| Compound | Symmetry | Case | Theory | Remark | Result |
|---|---|---|---|---|---|
| Nb4N3 | I4/mmm | B trapped at a vacancy of N, the lowest of the inequivalent N sites, B next to 6 Nb | r2SCAN meta-GGA | - | q<sub>Bader</sub>(B) -1.59 e; V<sub>Bader</sub>(B) 10.8 Å³ |
| zinc-blende GaAs | F-43m | B on Ga's site next to Cu on Ga's site, charge 0, atom: B with 4 As at 2.13 to 2.18 Å, part of the defect | r2SCAN meta-GGA | the ground state's spin is unsure | ground-state Bader charge of B 0.23 e |
| HfC | Fm-3m | B migration by the interstitial mechanism, at the highest saddle for diffusion in three dimensions, B next to 2 C | r2SCAN meta-GGA | - | q<sub>Bader</sub>(B) 1.17 e; V<sub>Bader</sub>(B) 4.1 Å³ |
| (111) face of TiN with NH filling all positions of the missing next nitrogen layer | - | B atom (in BCl2; bonded to 2 Cl, and to N of the surface) of the adsorbed product of the step N-H* + BCl3 → N-BCl2* + HCl, areal coverage of 1.08 per square nanometer | r2SCAN on r2SCAN+rVV10 geometries | an idealized termination; the product may have lower forms | ground-state Bader charge of B 2.08 e; Q<sub>Bader</sub> of B (final state, incl. core-hole charge) 0.82 e; extra electrons in the adsorbate's Bader volumes with the core hole relative to the ground state (overestimate of charge transfer) 1.35 |
| a-SiO<sub>2</sub> with 2.1 OSiMe3/nm² and 2.1 OH/nm² | - | B atom (in BCl2; bonded to 2 Cl, and to C of the surface) of reacted BCl3 (split into CH3BCl2 (with CH3 from the slab, with no bond to the surface) and Cl (on Si)), areal coverage of 0.69 per square nanometer | r2SCAN on r2SCAN+rVV10 geometries | one small patch, and a learned potential made the glass; the surface is metastable, as it has a lower form; other products may be lower | ground-state Bader charge of B 2.04 e; Q<sub>Bader</sub> of B (final state, incl. core-hole charge) 0.46 e; extra electrons in the adsorbate's Bader volumes with the core hole relative to the ground state (overestimate of charge transfer) 1.06 |
| cubic zirconium carbide (ZrC) | Fm-3m, cubic | one B atom captured by the C monovacancy, B coordinated by 6 Zr | r2SCAN meta-GGA | - | q<sub>Bader</sub>(B) -1.70 e; V<sub>Bader</sub>(B) 15.2 Å³ |